Calculations on orthorhombic PdSeS in P2_12_12_1 with r2SCAN+rVV10 yield a formation enthalpy of -0.32 eV per atom.